K4Pd2S5O (Cm) was studied in BLYP (remark: doubtful), where its effective mass of electrons equals 3.89 mₑ.